Simulation summary

Calculations on an extra K atom in amorphous W50Si20N30 (relaxed from the largest voids, mean over sites) with r²SCAN (remark: not checked against measurements; a learned potential made the glass) yield an E_sol (ref. bulk K) of 2.84 eV.